DFT results

Task: estimate the r²SCAN result for MgHfIrPt (#119).
Answer: imaginary part of the dielectric constant due to interband transitions at 3 eV 11 and imaginary part of the dielectric constant due to interband transitions at 5 eV 9.6

Task: estimate the r²SCAN result for Y5Pd2Zn (#140).
Answer: Pd–Pd nearest-neighbor distance 2.94 Å, nearest-neighbour bond length d(Y–Pd) 2.96 Å and nearest-neighbour bond length d(Y–Zn) 3.25 Å

Task: estimate the r²SCAN result for CaO2 (Immm).
Answer: b-axis hole mass m_h,b 1.2 m_0, effective mass of holes in the a direction 1.3 m_0 and hole effective mass along c 1.4 m_0

Q: What does r²SCAN give for Cs4BaF6 (R-3c)?
A: The nearest-neighbour bond length d(Ba–F) is 2.56 Å and the nearest-neighbour bond length d(Cs–F) is 2.96 Å.

Q: What does r2SCAN+U give for Tl3CdNi2F9 (#164)?
A: The density of states effective mass for electrons is 1.5 m_0, the effective conduction band density of states (300 K) is 4.8e+19 cm^-3, the CB1–CB2 separation within the CBM spin channel is 0.68 eV, the effective mass of a hole (m*_h) is 3.0 m_0, the m_h* (DOS) is 7.0 m_0 and the valence band effective density of states N_v at 300 K is 4.7e+20 cm^-3.

Task: estimate the r²SCAN result for Cu5AgAl2 (Pbam).
Answer: density of states at the Fermi level 0.29 per eV per atom

Q: What does r2SCAN+rVV10 give for Sn6TeSe2S3 (#12)?
A: The volume-normalized absorption cross section of a small nanosphere in water (400–700 nm) is 10 μm²/μm³ and the volume-normalized absorption cross section of a small nanosphere in water (700–1350 nm) is 2.3 μm²/μm³.

Q: What does r2SCAN+rVV10 give for C8H15F6N2P (#11)?
A: The m_e* is 7.70 m_0.